[DFT-HSE06] ordered MgPbSTe₀.₅Se₀.₅ (space group No. 6): mean bond length between the Pb site and its 4 nearest neighbours = 2.997 Å
[r²SCAN+rVV10] PbHg₂S₂Se (space group No. 5): mean bond length between the Pb site and its 4 nearest neighbours = 2.895 Å
[DFT-r2SCAN] RhPbS (space group No. 14): mean bond length between the Pb site and its 4 nearest neighbours = 2.761 Å
[HSE06+D3] C₄H₁₀F₄PbS₂ (space group No. 14): mean bond length between the Pb site and its 4 nearest neighbours = 2.069 Å
[DFT-HSE06] ZnPb₃O₄ (space group No. 38) (remark: doubtful: two programs disagree under PBEsol): mean bond length between the Pb site and its 4 nearest neighbours = 2.409 Å
[DFT-r2SCAN] PbHg₂S₃ (space group No. 9): mean bond length between the Pb site and its 4 nearest neighbours = 2.833 Å
[DFT-HSE06] Pb₃Zn₄Te₇ (space group No. 8): mean bond length between the Pb site and its 4 nearest neighbours = 3.161 Å
[DFT-HSE06] Li4Pb2S5O (space group Cm): mean bond length between the Pb site and its 4 nearest neighbours = 2.411 Å
[DFT-r2SCAN] Sn₂Pb₇Si (space group No. 8): mean bond length between the Pb site and its 4 nearest neighbours = 2.939 Å
[DFT-PBEsol] Mg₃CdPbSeTe₄ (space group No. 8): mean bond length between the Pb site and its 4 nearest neighbours = 3.017 Å
[DFT-PBEsol] Cu₂PbSeS₂ (space group No. 9): mean bond length between the Pb site and its 4 nearest neighbours = 2.680 Å